formula; space group; functional; result
As₃Se₆Y₇; P3̄1m; DFT-HSE06; "theoretical min. direct gap 1.98 eV; theoretical E_gap with SO coupling 0.83 eV"
F₄W; P1̄; DFT-r2SCAN; theoretical min. direct gap 0.88 eV
AlMgNaP₂; P2₁/c; DFT-HSE06; theoretical min. direct gap 2.70 eV
BeCd₄Te₅; I4̄; r2SCAN+rVV10; theoretical min. direct gap 1.58 eV
N₆Y₂Zr₃; C2/m; DFT-HSE06; "theoretical min. direct gap 1.94 eV; theoretical E_gap with SO coupling 1.50 eV"
Hg₂S₄Si; I4̄2m; HSE06+D3; "theoretical min. direct gap 2.36 eV; theoretical E_gap with SO coupling 2.06 eV; density ρ 5.68 g/cm3; E_hull (compound itself excluded from the hull) 103 meV atom⁻¹"
Ga₄GeSiTe₄; P3m1; DFT-HSE06; "theoretical min. direct gap 1.17 eV; theoretical E_gap with SO coupling 0.86 eV"
Ge₉Mg₆N₁₆; P1; DFT-HSE06; theoretical min. direct gap 2.98 eV